crystal & case & functional & remark & most stable charge state from VBM to CBM of ML MoS$_{2}$ [e] \\
\hline
O dangling bond (backed by one Si) with added H near the interface of amorphous SiO2 on monolayer MoS2 & 0.7 Å into the amorphous SiO2 from interface 2 & HSE06+D3(BJ) & one site in one model; shallow levels aren't counted; a lower structure may be missing & 0.00 \\